Formula & Symmetry & System & Method & Remark & Surface energy relative to the bulk and H2 molecules [J/m²] \\
\hline
SnSiGe2 & R3m & (11-20) surface, 8.4 Å film, hydrogen-capped & DFT (PBE) & - & 0.240 \\
3C-SiC & F-43m & (110) surface, 13.9 Å film, hydrogen-capped & PBE+D3 & doubtful: it includes the strain energy of another functional's geometry & 0.073 \\
wurtzite SiGe & P63mc & (11-20) surface, 5.9 Å film, hydrogen-capped & DFT (PBE) & - & 0.233 \\
Ge$_2$Sn & P3m1, No. 156 & (11$\bar{2}$0)-oriented surface, 8.5-Å-thick slab passivated with hydrogen & MACE-MPA-0 (machine-learned potential) & - & 0.328 \\
lonsdaleite (C) & P63/mmc & (10-11) surface, 8.7 Å film, hydrogen-capped & PET-MAD-S 1.6+D3(BJ) (machine-learned potential) & - & -0.697 \\
ordered Ge$_{0.25}$Si$_{0.75}$ & P3m1, No. 156 & (11$\bar{2}$0)-oriented surface, 7.8-Å-thick slab passivated with hydrogen & MACE-MPA-0 (machine-learned potential) & - & 0.086 \\
diamond cubic Si & Fd-3m & (001) surface, 5.4 Å film, hydrogen-capped & r2SCAN+rVV10 & doubtful: it includes the strain energy of another functional's geometry & 0.603 \\
Ge & P43212 & (001) surface, 7.0 Å film, hydrogen-capped & r2SCAN meta-GGA & doubtful: it includes the strain energy of another functional's geometry & 0.436 \\
diamond cubic tin & - & (111)-oriented surface, 18.8-Å-thick slab passivated with hydrogen & SevenNet-0 (machine-learned potential) & - & 0.297 \\
Ge$_2$Si$_3$Sn & P3m1, No. 156 & (11$\bar{2}$0)-oriented surface, 6.0-Å-thick slab passivated with hydrogen & r2SCAN meta-GGA & - & 0.183 \\
GeSiSn & Cm, No. 8 & (010)-oriented surface, 6.3-Å-thick slab passivated with hydrogen & PET-MAD-S 1.6 (machine-learned potential) & - & 0.385 \\
Ge$_5$Sn & C2/m, No. 12 & (100)-oriented surface, 12.5-Å-thick slab passivated with hydrogen & DFT-LDA & doubtful: it includes the strain energy of another functional's geometry & 0.328 \\
Ge$_3$SiSn$_2$ & Cm, No. 8 & (010)-oriented surface, 4.2-Å-thick slab passivated with hydrogen & DFT (PBE) & doubtful: it includes the strain energy of another functional's geometry & 0.325 \\
ordered Sn$_{0.5}$Ge$_{0.5}$ & P6$_3$mc, No. 186 & (10$\bar{1}$0)-oriented surface, 11.2-Å-thick slab passivated with hydrogen & DFT (PBEsol) & - & 0.379 \\
GeSi$_2$ & P3m1, No. 156 & (11$\bar{2}$0)-oriented surface, 5.9-Å-thick slab passivated with hydrogen & PET-OMat-S (machine-learned potential) & - & 0.121 \\
Ge$_5$Si & Imm2, No. 44 & (010)-oriented surface, 12.1-Å-thick slab passivated with hydrogen & WC & doubtful: it includes the strain energy of another functional's geometry & 0.256 \\
SnSi5 & P3m1 & (11-20) surface, 4.0 Å film, hydrogen-capped & DFT (PBE) & doubtful: it includes the strain energy of another functional's geometry & 0.108 \\
ordered Sn$_{0.25}$Ge$_{0.75}$ & P3m1, No. 156 & (11$\bar{2}$0)-oriented surface, 4.2-Å-thick slab passivated with hydrogen & DFT (PBEsol) & - & 0.346 \\
CSi$_5$ & I$\bar{4}$m2, No. 119 & (100)-oriented surface, 5.4-Å-thick slab passivated with hydrogen & r2SCAN meta-GGA & - & -0.271 \\
ordered Sn$_{0.5}$Ge$_{0.25}$Si$_{0.25}$ & C2/m, No. 12 & (001)-oriented surface, 7.5-Å-thick slab passivated with hydrogen & MACE-MPA-0 (machine-learned potential) & - & 0.677 \\
ordered Ge$_{0.8}$Si$_{0.2}$ & C2/m, No. 12 & (100)-oriented surface, 5.7-Å-thick slab passivated with hydrogen & SevenNet-l3i5 (machine-learned potential) & doubtful: the cell's symmetry or starting geometry may have kept it from a lower structure & 0.513 \\